With LDA, we obtain for MgBeGe2P3Sb (space group P1) (remark: doubtful: it includes the strain energy of another functional's geometry) an energy of mixing ΔE_mix (reference states: Be₂Ge₂P₃Sb and Mg₂Ge₂P₃Sb, both in space group C2) of 38.94 meV atom⁻¹.